Simulation summary

| Crystal | Space group | Functional | Remark | Surface energy [J/m²] |
|---|---|---|---|---|
| (310) CuMgSi3N5 surface | Cc | r2SCAN+rVV10 | may be polar | 2.11 |